First-principles data

[r2SCAN meta-GGA] MgCu2SnTe4 (P-42m), Cd substituting for Cu, 12.5% Cd: lattice constant a = 6.269 Å, lattice constant c = 6.263 Å, mean distance from the doped site to its 4 nearest neighbours = 2.832 Å, change in volume per atom = 2.649 %
[r2SCAN meta-GGA] phenacite-type trigermanium tetranitride, P incorporated on the N sublattice (site 2 of 2), on 1 of 24 sublattice sites: lattice constant a = 8.158 Å, lattice constant c = 3.088 Å, mean distance from the doped site to its 3 nearest neighbours = 2.163 Å, change in volume per atom = 2.854 %